First-principles data

r2SCAN+rVV10 predicts that MoOF4 adsorbed on a-Si$_{3}$N$_{4}$ with an areal density of 4.3 per nm² for NH$_{2}$ and 4.3 per nm² for NH (supercell area of 1.16 nm²) (remark: an electron probably moves on adsorption; one patch of a glass that a learned potential made; the slab has a lower form) has a shortest distance from the molecule's Mo to the surface's N of 2.41 Å, a shortest distance from the molecule's F to the surface's H of 2.14 Å and a net Bader charge of the adsorbed molecule of -0.18 e.